Crystal, Case, Functional, Remark, BE(O 1s) relative to E_vac of the surface prior to adsorption (single-line experimental calibration) [eV], Oxygen 1s core-electron binding energy shift (ΔCEBE) from the same level in the substrate [eV]
amorphous Al2O3 with 7.2 OH groups/nm², "O atom (in a molecule with no bond to the surface; bonded to C; one of 3 alike) of intact adsorbed tricarbonyl(1,3-cyclohexadiene)ruthenium, surface coverage 0.90 nm⁻²", PBEsol ΔSCF on r²SCAN+rVV10 geometries, "its lab check passed, but had no case like this; one small patch, and a learned potential made the glass; the surface is metastable, as it has a lower form", 538.88, 2.83
α-cristobalite SiO2(101) with 4.9 single silanols per nm², "O atom (bonded to C and Ta; accepting an H bond from O; one of 5 alike) of intact adsorbed Ta(OMe)5, coverage 0.61 per nm²", HSE06 ΔSCF on r²SCAN+rVV10 geometries, "its lab check passed, but had no case like this", 536.78, -1.17
"hydroxylated monoclinic HfO2(-111), with 2.3 terminal OH, 2.3 bridging OH and 2.3 H2O per nm²", "surface O atom (bonded to 3 Hf, and to Sn of the adsorbate; 1.6 Å below the adsorbate-free surface's top heavy atom) beside the adsorbed product of the step O-H* + Sn(NMe2)4 → O-Sn(NMe2)3* + HNMe2, coverage 0.76 per nm²", HSE06 ΔSCF on r²SCAN+rVV10 geometries, "its lab check passed, but had no case like this; the product may have lower forms", 534.61, -0.11
bare β-Ga2O3(010), "surface O atom (bonded to Ga, and to Si of the adsorbate; 1.1 Å above the adsorbate-free surface's top heavy atom) beside reacted SiCl4 (split into Cl2Si (on O) and 2 × Cl (on Ga)), coverage 0.73 per nm²", HSE06 ΔSCF on r²SCAN+rVV10 geometries, "its lab check passed, but had no case like this; the surface is metastable, as it has a lower form; other products may be lower", 537.08, 0.78